compound & system & theory & remark & binding energy of occupied level 1 (counted from the highest, with levels of like energy grouped) [eV] & binding energy of occupied level 2 (counted from the highest, with levels of like energy grouped) [eV] & binding energy of occupied level 3 (counted from the highest, with levels of like energy grouped) [eV] & binding energy of occupied level 4 (counted from the highest, with levels of like energy grouped) [eV] & binding energy of occupied level 5 (counted from the highest, with levels of like energy grouped) [eV] & binding energy of occupied level 6 (counted from the highest, with levels of like energy grouped) [eV] \\
\hline
gaseous RuOCl & name: chlorooxoruthenium & G0W0@ωB97X-D3(BJ)//ωB97X-D3(BJ) & not checked against measurements; a ground state's spin is unsure & 9.4 & 9.7 & 9.8 & 10.8 & 11.1 & 11.4 \\